Simulation summary

According to PET-MAD-S 1.6 (machine-learned potential), tetragonal Pb2CaTa3O9 [No. 123] ((001) biaxial strain, ε = +1%) has a volume of 13 Å³/atom.
At the DFT (PBEsol) level, Hg-1223 (HgBa2Ca2Cu3O8) ([100] axis strained by +2.4%, remaining dimensions unchanged) (remark: doubtful) shows a density of states within about 0.4 eV of the Fermi level of 0.154 states/eV per atom.
According to DFT (PBEsol), monoclinic LiCu4BiO4 [No. 5] has a lattice constant a of 7.855 Å, a lattice constant b of 7.997 Å, a lattice constant c of 5.563 Å, a density of 6.716 g/cm³, a mean distance to the nearest neighbour of 1.884 Å and a β of the conventional cell of 130.9 °.
At the TPSS level, orthorhombic In3GaN3As [No. 38] (under +3% shear between [001] and [100]) shows an energy relative to the unstrained cell of 2.477 meV/atom and a shear stress of 1.515 GPa.
At the revPBE level, rhombohedral SnGeTe2 [No. 166] shows a volume of 30 Å³/atom.
At the PET-MAD-S 1.6+D3(BJ) (machine-learned potential) level, AsSbSTe2 [R3m] (remark: without LO-TO splitting) shows a top optical phonon of 217 cm-1.
At the DFT (PBEsol) level, AlBNSb [Pmm2] shows a volume of 14 Å³/atom.
At the DFT (r2SCAN) level, orthorhombic TiTaRuCo [No. 47] (remark: doubtful: it includes the strain energy of another functional's geometry) shows an energy of formation of -0.5 eV/atom.
According to DFT (r2SCAN), orthorhombic SbGaS2Te [No. 44] (under 1 GPa pressure) has a lattice constant a of 7.159 Å, a lattice constant b of 8.879 Å, a lattice constant c of 9.288 Å, a density of 4.311 g/cm³, a mean distance to the nearest neighbour of 2.437 Å and a shortest distance from Sb to its first shell of neighbours of 2.531 Å.
At the MACE-MPA-0 (machine-learned potential) level, monoclinic HfTiNi2Si4 [No. 6] shows a lowest optical phonon at the zone centre (negative if imaginary) of 55.75 cm⁻¹.
At the DFT (r2SCAN) level, tetragonal ThNi2Si2 [No. 139] shows an energy of formation of -0.9 eV/atom.
According to GLLB-SC, monoclinic SnSi7C8 [No. 6] has a calculated band gap of 2.7 eV.